Simulation summary

| Compound | Symmetry | Case | Method | Remark | ¹⁷⁷Hf isotropic hyperfine parameter a_iso [MHz] | ¹⁷⁷Hf anisotropic hyperfine parameter b (A∥ = a + 2b) [MHz] |
|---|---|---|---|---|---|---|
| monoclinic HfO2 | P21/c | Sc on Hf's site next to Y on Hf's site, charge -1, spin 1/2, about C1 symmetry, nucleus: Hf with 7 O at 2.02 to 2.21 Å, 2.17 Å from the atom with the most spin | DD-PBE0 on HSE06 geometries | this charge is never the stable one; the isotropic part lacks core polarization | -17.2 | -0.71 |